| crystal | symmetry | case | functional | remark | result |
|---|---|---|---|---|---|
| Cr3 Te8 Ti1 | R3̄m | 2D form, 1 monolayer | r2SCAN+rVV10 | - | DOS near E_F (about ±0.2 eV) 0.319 states/eV per atom; spin polarization near E_F 37.98 %; max. atomic spin moment m_s 3.090 μB |
| Ca3Cu4Si2 | C2/m | (010) surface, 4.0 Å film | AM05 | doubtful: it includes the strain energy of another functional's geometry | E_surf 1.2 J/m^2 |
| Ge3 Mo2 Si1 | Cm | (010) face, 9.8 Å thick film | DFT-LDA | - | work function Φ 4.9 eV |
| SrPdZnSn2 | - | (100) film, about 9 Å thick (on the ordered crystal's own axes), with Pt for the outermost Pd | HSE12s+SOC | - | computed energy band gap 0.0 eV |
| Br1 Cl6 Cs2 Cu1 | I4/mmm | (100) face, 15.0 Å thick film | SG4 | - | E_vac − E_VBM 6.5 eV |
| Bi2 Hf1 O6 Sr1 | R3 | - | HSE06 hybrid DFT | - | computed largest E_g near the Fermi energy 4.271 eV; computed energy gap between occupied and unoccupied states 4.271 eV |
| L12 Fe3Pt | Pm-3m | Au substituting for Pt, 1 in 8 | PBEsol+DMFT | - | max. long-lived d moment (PM state) 2.296 μB; largest instantaneous d-electron local moment 2.650 μB |
| As1 Sn1 Te3 | P1̄ | Te-site Bi (Bi_{Te}) (4-fold site), sublattice concentration 1/18 | HISS | doubtful: the cells may differ in a second way, such as a distortion that only some of them made, so their differences needn't come from the stated change | DOS near E_F (about ±0.4 eV) 0.203 states/eV per atom |
| Pd7 Pt2 | P6̄2m | (101̄0) face, 19.7 Å thick film | HSE06 hybrid DFT | - | computed energy band gap 0.0 eV |
| Nb₂Ni₃Si Laves phase | - | neutral Nb monovacancy (V_{Nb}), 36-atom host supercell | r2SCAN meta-GGA | - | DOS near E_F (about ±0.4 eV) 1.050 states/eV per atom |
| F3 In1 Mn1 | C2/m | (100) face, 16.2 Å thick film | HSE06 hybrid DFT | not the ground state | max. atomic spin moment m_s 4.399 μB |
| Rh1 Si1 Ti1 | Pnma | (100) face, 12.4 Å thick film | rev-vdW-DF2 | - | DOS near E_F (about ±0.2 eV) 0.745 states/eV per atom |